Computed values

In₆ReO₁₂ (space group R3̄), neutral copper at an interstitial site (Cuᵢ), periodic cell with 38 atoms | DFT (PBEsol) | density of states within about 0.4 eV of the Fermi energy: 0.225 states/eV per atom | spin polarization near the Fermi level: 54.24 % | total magnetic moment per cell: 2.915 Bohr magnetons | highest spin magnetic moment among all atomic sites: 1.176 Bohr magnetons
CuGaBr₄ (space group I4̄) | r2SCANh | computed largest gap near EF: 3.113 eV | computed occupied-unoccupied gap: 3.113 eV
In₂Se (space group C2/m), thallium atom occupying an indium lattice site (Tl_In) (next to 4 In and 2 Se), 1/16 substitution | DFT (PBEsol) | density of states within about 0.4 eV of the Fermi energy: 0.197 states/eV per atom
Rh₃Ga (100) surface (space group Pmmn), 8.7 Å thick film | r2SCAN meta-GGA | specific surface energy: 1.75 J/m^2
Ba₄BiI₅ (space group Immm), neutral iodine vacancy (V_I) (4-fold site), 30-atom supercell, referenced to the pure elements | r2SCAN meta-GGA | formation enthalpy: 3.94 eV
NiSiP2 (space group P3m1) | PBEsol+DMFT | largest long-lived d-shell local moment in the paramagnetic state: 0.069 Bohr magnetons | highest instantaneous on-site magnetic moment of the d electrons: 1.012 Bohr magnetons
CeTiGe (100) surface (space group P4/nmm), 10.0 Å thick film | DFT-LDA | magnetic moment per atom: 0.00 μ_B/atom
TiTaGe (001) surface (space group I4/mmm), 7.1 Å thick film | DFT-LDA | workfunction: 3.97 eV